Zr₂PtSe₂S₄, 2D slab | MS2 | electron affinity: 4.90 eV
BaAgAs (space group P63/mmc), (11-20) surface, 6.8 Å film | DFT (r2SCAN) | electron affinity: 3.48 eV
WTeS (space group C2/m, No. 12), 2D slab, 2 layers | DFT-PBE | electron affinity: 3.61 eV
SnPbSTe (space group Cm, No. 8), (010) surface, 6.6 Å film | hybrid DFT (HSE06) | electron affinity: 3.90 eV
w-BN (space group P6₃mc, No. 186), (112̄0) surface, 3.8 Å film | WC | electron affinity: 4.13 eV; vs experiment: BN (cubic, F-43m): electron affinity -0.3 eV
wurtzite GaP (space group P63mc), (10-10) surface, 13.4 Å film | revPBE | electron affinity: 3.75 eV; vs experiment: GaP (F-43m): electron affinity 3.61 eV
ordered In₀.₅Ga₀.₅S₀.₅Se₀.₅, arsenic atom occupying a sulfur lattice site in a sheet, 1 in 9 | DFT-PBEsol | electron affinity: 5.62 eV
HfSe₂, 2D slab | optB88-vdW | electron affinity: 5.16 eV
ordered Cd₀.₄Zn₀.₆S₀.₆Te₀.₄ (space group R3m, No. 160), (112̄0) surface, 4.1 Å film | PBE+D3 | electron affinity: 3.20 eV
ordered AgBr₀.₂₅Cl₀.₂₅I₀.₅ (space group I4mm, No. 107), 2D slab, 2 layers | PBE0@PBE (remark: doubtful) | electron affinity: 4.37 eV
HfSSe (space group P3m1, No. 156), 2D slab, 4 layers | HSE06@PBE | electron affinity: 4.72 eV
ordered W₀.₅Mo₀.₅Se₂ (space group Pmma, No. 51), 2D slab, 2 layers | DFT (LDA) | electron affinity: 4.25 eV
Cd₃STe₂ (space group I4̄m2, No. 119), (100) surface, 4.5 Å film | DFT-PBE | electron affinity: 3.74 eV
orthorhombic KCNS, (010) surface, 6.6 Å film | DFT (r2SCAN) | electron affinity: 1.51 eV
MgSn₂Ge₃O₆, 2D slab | DFT (r2SCAN) (remark: doubtful) | electron affinity: 2.63 eV
HfMoO₅ (space group Pmn2₁, No. 31), (100) surface, 3.8 Å film | PBE0@PBE | electron affinity: 3.43 eV
ordered Sn₀.₂₅Ge₀.₇₅S₁.₂₅Se₀.₇₅, 2D slab | revPBE (remark: doubtful) | electron affinity: 5.43 eV
3R-WS₂, 2D slab, 1 layer | HSE06@PBE | electron affinity: 3.41 eV
BaHCl, (100) film, about 9 Å thick, with Pb for the outermost Ba | LAK | electron affinity: 2.51 eV
HInO₂ (space group Pmn2₁, No. 31), (100) surface, 9.8 Å film | PBE0@PBE | electron affinity: 3.88 eV
trigonal LiNbO₃, (112̄0) surface, 10.3 Å film | HSE06@PBE | electron affinity: 3.09 eV; vs experiment: LiNbO3 (R3c): electron affinity 1.5 eV
ordered Ge₀.₇₅Si₀.₂₅ (space group R3m, No. 160), (112̄0) surface, 9.9 Å film, hydrogen-capped | DFT-PBEsol | electron affinity: 3.52 eV
ordered SnS₀.₅Se₀.₅ (space group P2₁/m, No. 11), 2D slab, 1 layer | DFT (LDA) | electron affinity: 3.76 eV
antifluorite K₂S, (111) surface, 4.3 Å film | LAK | electron affinity: 1.14 eV
ordered Sn₀.₅Ge₀.₅ (space group F4̄3m, No. 216), (110) surface, 6.6 Å film, hydrogen-capped | DFT-PBE | electron affinity: 3.82 eV
Ag₄TiS₄ (space group I4̄2m, No. 121), (100) surface, 11.8 Å film | DFT-PBE | electron affinity: 4.79 eV
α-cristobalite-like CO₂, (001) surface, 4.2 Å film | hybrid DFT (HSE06) | electron affinity: 3.12 eV
GaAl₂As₃ (space group P3m1, No. 156), (112̄0) surface, 10.1 Å film | DFT (r2SCAN) | electron affinity: 4.34 eV
C, phosphorus substitutional in a sheet, 1 in 32 | DFT-PBEsol | electron affinity: 4.30 eV
BiSbTe3 (space group R3m), sheet, 3 layers | HSE06@PBE (remark: doubtful) | electron affinity: 4.18 eV
CdBr₂, gallium atom occupying a cadmium lattice site in a sheet, 1 in 12 | DFT-PBE | electron affinity: 5.26 eV
zinc-blende Si₀.₅Ge₀.₅ (space group F4̄3m, No. 216), (110) surface, 4.0 Å film, hydrogen-capped | DFT-PBE | electron affinity: 2.89 eV